At the HSE06 on r2SCAN geometries level, In2O3:Se (Ia-3, [Se] = 9.5×10²⁰ cm⁻³, 2.08% of O sites) (periodic array of neutral dopants, at the undoped r2SCAN lattice, no spin-orbit coupling) (remark: not checked against measurements) shows a calculated mean energy of the lowest impurity band in the gap (above the valence band edge) of 0.47 eV, a calculated bottom of the lowest impurity band in the gap (above the valence band edge) of 0.35 eV, a calculated top of the lowest impurity band in the gap (above the valence band edge) of 0.62 eV, a filling of the lowest impurity band in the gap of 100 %, a share on Se of the lowest impurity band in the gap of 29 % and a share on Se's neighbors of the lowest impurity band in the gap of 10 %. At the r2SCAN molecular dynamics level, the recoil ejection of F from the surface of clean Mo(100) + 15.2 F/nm² (kick along the outward normal to the F atom, which has 2 F-Mo bonds to the surface and is outermost, 0.79 nm² cell at 0 K, one trajectory after a recoil of 4.841 eV) shows a rise of the F (at 7.97 fs) of 0.54 Å, a rise of the F (at 17.63 fs) of 1.06 Å, a rise of the F (at 28.24 fs) of 1.50 Å, a rise of the F (at 45.9 fs) of 2.01 Å and a rise of the F (at 72.05 fs) of 2.55 Å. At the harmonic transition-state theory on r2SCAN+rVV10//rev-vdW-DF2 level, the reaction NiHCl* + H* → NiCl* + H2* on Al-terminated NiAl(100) (remark: the same calculation in rev-vdW-DF2 missed its lab check on barriers; no saddle was found on the path) shows a log10 of the forward rate constant in s⁻¹ (200 °C, per site at unit coverages) of 0.5, a log10 of the forward rate constant in s⁻¹ (300 °C, per site at unit coverages) of 3.5, a log10 of the forward rate constant in s⁻¹ (400 °C, per site at unit coverages) of 5.5 and a log10 of the backward rate constant in s⁻¹ (300 °C, per site at unit coverages) of 12.2. At the level of a collision-limit estimate on ωB97M(2)//PBE0-D3(BJ), the gas-phase reaction Cr(CO)5(PF3) → Cr(CO)5 + PF3 (remark: not checked against measurements) shows a log10 of an upper bound on the high-pressure rate constant in s⁻¹ (200 °C) of -1.7, a log10 of an upper bound on the high-pressure rate constant in s⁻¹ (300 °C) of 1.9 and a log10 of an upper bound on the high-pressure rate constant in s⁻¹ (400 °C) of 4.4. At the r2SCAN level, Al on Zr's site next to N on O's site in monoclinic ZrO2 [P21/c] (charge +2, at a 3-fold site of O, C1 symmetry, atom: the defect's N, with 2 O, 1 Al and 1 Zr as neighbours) shows a single-atom (Einstein) wavenumber (stiffest axis, with all other atoms held) of 809 cm-1, a single-atom (Einstein) wavenumber (middle axis, with all other atoms held) of 603 cm-1 and a single-atom (Einstein) wavenumber (softest axis, with all other atoms held) of 543 cm-1. At the RPBE//r2SCAN+rVV10 level, the reaction NH2* → NH2(g) (desorption of a radical) at a surface Si atom on otherwise H-covered 3C-SiC(001)-2×1 (a neighbouring Si bears H, 1.52 nm² cell) (remark: not checked against measurements) shows a desorption energy of 3.61 eV. At the PBEsol level, perovskite SrTiO3 with 4 Sr replaced by Nd and 4 Ti by Al in a supercell of 8 formula units (one quasi-random cell, stress-free, space group Cc) (remark: not checked against measurements) shows a lowest zone-center optical phonon (40-atom cell, no LO-TO splitting) of 45 cm-1 and a highest zone-center optical phonon (40-atom cell, no LO-TO splitting) of 803 cm-1. At the r2SCAN ΔSCF on HSE06 geometries level, an N atom (bonded to 3 Si at 1.79 to 1.82 Å; 2.3 Å from the defect's centre; 4.8 Å into the amorphous Si3N4 from the interface at the Ga face (0001) of GaN) at an N vacancy (charge +1; 3.7 Å into the amorphous Si3N4 from the interface at the Ga face (0001) of GaN) in a stack of Si3N4 on polar-face GaN (remark: atoms' shifts narrowly missed their lab check; one small model of the interface; includes a wider rearrangement of the stack; a lower structure may be missing; includes this model's interface dipole) shows a core-level N 1s binding-energy shift (relative to the mean line inside the GaN without the defect) of 0.71 eV. At the PBEsol level, B3-type GaN with cation-site occupancies of 8.33% Mg and 4.17% Ta (stress-free, one quasi-random Ga42Mg4Ta2N48 cell) (remark: not checked against measurements) shows an energy relative to the wurtzite phase of 49.8 meV per formula unit. At the PBEsol on r2SCAN geometries level, Rh incorporated on the Pt sublattice in platinum dialuminide (PtAl2) [Fm-3m] (remark: not checked against measurements) shows a solution energy (against bulk Rh and bulk Pt) of 0.73 eV. At the harmonic transition-state theory on RPBE//rev-vdW-DF2 level, the RhF6* → RhF5* + F* elementary reaction on Si-terminated MnP-type RhSi ((011) facet, axes b < a < c) with an I precoverage of 7.6 per nm² (1.58 nm² cell) (remark: the layer rearranges into a higher form than its reference, and a lower one may exist; may be too fast, as any rise to the separated fragments isn't counted) shows a log10 of the forward rate constant in s⁻¹ (200 °C) of 11.1, a log10 of the forward rate constant in s⁻¹ (300 °C) of 11.3 and a log10 of the forward rate constant in s⁻¹ (400 °C) of 11.5. At the PBEsol on HSE06 geometries level, W incorporated on the Hf sublattice next to Mg incorporated on the Hf sublattice in HZO (HfZrO4) [Pc] (polar orthorhombic phase, Hf and Zr in alternate (001) planes, charge +1, spin 1/2, about C1 symmetry, nucleus: Mg with 6 O at 2.03 to 2.38 Å, part of the defect, 2.1 Å from the atom with the most spin) (remark: the isotropic part lacks core polarization) shows an isotropic ²⁵Mg hyperfine coupling a of 2.74 MHz and an axial ²⁵Mg hyperfine coupling b (A∥ = a + 2b) of -0.20 MHz. At the r2SCAN+rVV10//rev-vdW-DF2 level, the splitting of surface-bound NiCl2 into surface-bound NiCl and Cl on the Ni/Si-terminated (111) face of NiSi already carrying 7.8 adsorbed nickel atoms per square nanometer (1.16 nm² cell) (remark: the same calculation in rev-vdW-DF2 missed its lab check on clean surfaces' barriers; it may split as it lands; the barrier may be too high, as the path starts above the reactants' lowest state; the saddle has no imaginary mode on a rigid slab) shows an activation barrier from the adsorbed reactant of 0.23 eV. At the PBE0-D3(BJ)//ωB97X-D3(BJ) level, the gas-phase reaction Nb(CH3)3Cl2 + N2H4 → Nb(NH2NH)(CH3)2Cl2 + CH4 (remark: the same calculation in ωB97M-V missed its lab check on transition metals' reaction enthalpies) shows a reaction enthalpy at 298 K of -157.5 kJ/mol. At the r2SCAN level, a Ga atom (bonded to 4 O; 3.39 Å from the defect) at interstitial H (charge -1; as H on metal; nearest metals Zn at 1.7 Å, In at 2.0 Å, In at 2.8 Å, Zn at 3.1 Å and Ga at 3.4 Å) in In-Ga-Zn oxide (amorphous, 1:1:2 metal atomic ratio) (remark: not checked against measurements; a learned potential made the glass; usually not the lowest form at this charge; without the cell's charged background, about 0.2 eV higher per unit of positive charge; with the core hole its sign may differ) shows an initial-state Ga 1s binding-energy shift (relative to its element's mean in the defect-free film) of -0.40 eV and an initial-state Ga 1s binding-energy shift (relative to the same atom without the defect) of -0.01 eV. According to r2SCAN, N incorporated on the O sublattice next to N incorporated on the O sublattice in alpha-alumina [R-3c] (charge +1, C1 symmetry, atom: the other of the defect's two N, with 1 N and 3 Al as neighbours) has a single-atom (Einstein) wavenumber (stiffest axis, with all other atoms held) of 767 cm-1, a single-atom (Einstein) wavenumber (middle axis, with all other atoms held) of 636 cm-1 and a single-atom (Einstein) wavenumber (softest axis, with all other atoms held) of 491 cm-1. According to ωB97M-V//ωB97X-D3(BJ), the gas-phase abstraction Ru(CH3)Cp(CO)2 + CH3 → Ru(CH2)Cp(CO)2 + CH4 has a Eckart tunneling factor at the highest transition state (100 °C) of 9.9, a Eckart tunneling factor at the highest transition state (200 °C) of 3.8, a Eckart tunneling factor at the highest transition state (300 °C) of 2.4 and a Eckart tunneling factor at the highest transition state (400 °C) of 1.9. At the DD-r2SCAN level, Sb incorporated on the Y sublattice in cubic yttrium oxide [Ia-3] (on the Y site with 6 O neighbours at a mean 2.28 Å, net spin 1 μB at charge -1 and 0 μB at charge -2) (remark: one charge is never the lowest (negative U)) shows a mass-weighted displacement ΔQ between the charge states (-1/-2) of 3.28 amu^½ Å and a largest displacement of an atom between the charge states (-1/-2) of 0.24 Å. At the PBE0-D3(BJ)//ωB97X-D3(BJ) level, the protonolysis reaction SnCl4 + CH3CH(CH3)OH → Sn(CH3CH(CH3)O)Cl3 + HCl in the gas phase (remark: the same calculation in ωB97M-V missed its lab check on activation energies; the saddle lies below the separated products) shows an activation enthalpy at 298 K (from separated reactants, singlet path) of 33.5 kJ/mol. According to r2SCAN, cleavage through a sheet of F on N sites in the (10-10) plane of tantalum nitride (TaN) [P-6m2] (WC-type structure, 2.95 F per nm² or 1 per 4 primitive cells of the plane, neutral cell, cut between atomic planes 1.70 Å apart, with N outermost on one side and Ta on the other) (remark: r2SCAN probably overstates the clean faces' magnetism) has a traction (at a rigid opening of 0.25 Å) of 35.7 GPa, a traction (at a rigid opening of 0.45 Å) of 45.1 GPa, a traction (at a rigid opening of 0.54 Å) of 45.8 GPa, a traction (at a rigid opening of 0.65 Å) of 44.5 GPa, a traction (at a rigid opening of 0.9 Å) of 30.7 GPa and a traction (at a rigid opening of 1.4 Å) of 5.41 GPa. According to HSE06, In incorporated on the Hf sublattice next to F incorporated on the O sublattice in baddeleyite-type hafnium oxide (charge -1, spin 1/2, on the O site with 3 Hf at a mean 2.08 Å, about C1 symmetry, nucleus: Hf with 7 O at 2.06 to 2.24 Å, 4.01 Å from the atom with the most spin) (remark: this charge is never the stable one; the isotropic part lacks core polarization) has a principal ¹⁷⁷Hf hyperfine value (smallest in size) of 7.11 MHz, a principal ¹⁷⁷Hf hyperfine value (middle in size) of 7.64 MHz and a principal ¹⁷⁷Hf hyperfine value (largest in size) of 9.55 MHz. According to transition-state theory with Eckart tunneling on PBE0-D3(BJ)//ωB97X-D3(BJ) (ωB97X-V for some structures), the gas-phase ligand exchange Ru(acac)2(CO)2 + SiH2I2 → Ru(acac)I(CO)2 + SiH2IOC(CH3)(CHC(CH3)(O)) (acac: acetylacetonate) (remark: not checked against measurements) has a log10 of the rate constant in cm³ molecule⁻¹ s⁻¹ (100 °C, high-pressure limit) of -24.7, a log10 of the rate constant in cm³ molecule⁻¹ s⁻¹ (200 °C, high-pressure limit) of -22.9, a log10 of the rate constant in cm³ molecule⁻¹ s⁻¹ (300 °C, high-pressure limit) of -21.7 and a log10 of the rate constant in cm³ molecule⁻¹ s⁻¹ (400 °C, high-pressure limit) of -20.9. At the HISS level, an In-site vacancy next to Si incorporated on the Ga sublattice in IGZO (InGaZnO4) [P2/m] (with its cations ordered, on the In site with 6 O neighbours at a mean 2.19 Å, net spin 2 μB at charge +2 and 1 μB at charge +1) (remark: the same atoms are lower as another defect; this method missed its lab check) shows a transition level above valence band (+2/+1) of 1.12 eV and a transition level below conduction band (+2/+1) of 2.92 eV. According to r2SCAN+rVV10, the reaction F* + SiF3* → SiF4 (ligand's removal by a reducing agent's fragment; following SiF4 → SiF3* + F*; the grafted Si is bonded to one Al of the surface) on bare Al(111) surface (1.10 nm² cell) (remark: the reference surface isn't in its lowest form) has a Si-F distance at the transition state (a bond that the reaction forms) of 2.03 Å, a Si-Al distance at the transition state (a bond that the reaction breaks) of 2.41 Å, a F-Al distance at the transition state (a bond that the reaction breaks) of 1.83 Å and a lower bound on the transition state's imaginary frequency of 199 cm-1.